- wurtzite aluminum nitride in P6_3mc, no. 186, Ca(Al)-Ca(Al) pair, charge 0, spin 1, about C1 symmetry, nucleus: Al with 4 N at 1.84 to 1.89 Å, 1.84 Å from the atom with the most spin, mean of 2 alike: PBEsol on HSE06 geometries (remark: the isotropic part lacks core polarization) isotropic ²⁷Al hyperfine coupling a -10.7 MHz, axial ²⁷Al hyperfine coupling b (A∥ = a + 2b) 0.38 MHz